## gaseous GeBr2I2, name: dibromodiiodogermane
ωB97X-D3(BJ) results
central atom–ligand distance d(Ge–Br): 2.272 angstrom
central atom–ligand distance d(Ge–I): 2.459 angstrom
θ(Br–Ge–Br): 108 °
smallest angle subtended at germanium by its bromine and iodine neighbours: 109 °
θ_max(Br–Ge–I): 110 °
θ(I–Ge–I): 111 °

## gaseous GeBr⁻, triplet, anion of: bromogermylidyne radical
ωB97X-D3(BJ) results
R_Ge–Br: 2.495 angstrom

## gaseous GeBr3, name: tribromogermyl radical
ωB97X-D3(BJ) results
central atom–ligand distance d(Ge–Br): 2.293 angstrom
θ(Br–Ge–Br): 109 °